Relaxed structures from a DFT study of a free-standing 1 nm diameter [0001] nanowire of Re (P63/mmc); 24 atoms per repeat

They can include metastable forms, forms that only their symmetry keeps from distorting, and reference structures, such as a clean host or a free molecule. Many lattices were held, and may come from another functional.

A wire (24 Re atoms), relaxed in PBEsol:
24
Lattice="4.462 0 0 0 19.4 0 0 -9.7 16.8009" pbc="T F F"
Re 3.347 3.435 4.614
Re 3.346 6.265 4.614
Re 1.115 4.85 5.246
Re 1.115 2.279 5.282
Re 1.115 7.421 5.282
Re 3.347 2.118 6.823
Re 3.347 4.85 6.792
Re 3.347 7.582 6.823
Re 1.115 3.457 7.596
Re 1.115 6.243 7.596
Re 1.115 0.863 7.733
Re 1.115 8.837 7.733
Re 3.346 0.863 9.068
Re 3.346 8.837 9.068
Re 3.347 3.457 9.204
Re 3.347 6.243 9.204
Re 1.115 2.118 9.978
Re 1.115 4.85 10.008
Re 1.115 7.582 9.978
Re 3.346 2.279 11.519
Re 3.347 7.421 11.519
Re 3.347 4.85 11.555
Re 1.115 3.435 12.187
Re 1.115 6.265 12.187

A wire (24 Re atoms), relaxed in r2SCAN:
24
Lattice="4.462 0 0 0 19.4 0 0 -9.7 16.8009" pbc="T F F"
Re 3.346 3.422 4.6
Re 3.346 6.278 4.6
Re 1.115 4.85 5.228
Re 1.115 2.272 5.264
Re 1.115 7.428 5.264
Re 3.347 2.103 6.814
Re 3.346 4.85 6.781
Re 3.347 7.597 6.814
Re 1.115 3.448 7.591
Re 1.115 6.252 7.591
Re 1.115 0.845 7.736
Re 1.115 8.855 7.736
Re 3.346 0.845 9.065
Re 3.346 8.855 9.065
Re 3.346 3.448 9.21
Re 3.346 6.252 9.21
Re 1.115 2.103 9.986
Re 1.115 4.85 10.019
Re 1.115 7.597 9.986
Re 3.346 2.272 11.537
Re 3.346 7.428 11.537
Re 3.347 4.85 11.572
Re 1.115 3.422 12.201
Re 1.115 6.278 12.201
